Computed values

According to DFT-r2SCAN, CuI (F-43m) (in tension along [110], other stresses relaxed) (remark: on a k-mesh that may miss the band edges) has a calculated band gap at 0% tensile strain of 1.68 eV, a calculated band gap at 1% tensile strain of 1.65 eV, a calculated band gap at 2.5% tensile strain of 1.62 eV, a calculated band gap at 5% tensile strain of 1.57 eV, a calculated band gap at 7.5% tensile strain of 1.54 eV and a calculated band gap at 10% tensile strain of 1.52 eV.
At the DFT-r2SCAN level, cadmium selenide (CdSe) (F-43m) (under uniaxial tension along [110], all other stress components relaxed) (remark: on a k-mesh that may miss the band edges) shows a calculated band gap at 0% tensile strain of 1.03 eV, a calculated band gap at 1% tensile strain of 0.99 eV, a calculated band gap at 2.5% tensile strain of 0.95 eV, a calculated band gap at 5% tensile strain of 0.88 eV, a calculated band gap at 7.5% tensile strain of 0.83 eV and a calculated band gap at 10% tensile strain of 0.80 eV.
According to DFT-r2SCAN, an ordered alloy formed by replacing 1 out of every 8 Al atoms with C in aluminum nitride (AlN) (P63mc) (wurtzite-derived Al7CN8 supercell, neutral, Cm, under (10-10)[-12-10] shear, other stress components fully relaxed) (remark: the cell distorts with no load, and only one orientation of that was followed; on a coarse k-mesh that may miss the band edges) has a band gap at the r2SCAN peak stress (highest occupied to lowest unoccupied level, zero if the solute adds carriers) of 1.56 eV.
According to DFT-r2SCAN, yttrium oxide (Y2O3) (Ia-3) (bixbyite-type, [110] tensile loading, all other stress components relaxed) (remark: on a k-mesh that may miss the band edges) has a calculated band gap at 0% tensile strain of 4.66 eV, a calculated band gap at 1% tensile strain of 4.64 eV, a calculated band gap at 2.5% tensile strain of 4.59 eV, a calculated band gap at 5% tensile strain of 4.49 eV, a calculated band gap at 7.5% tensile strain of 4.37 eV and a calculated band gap at 10% tensile strain of 4.25 eV.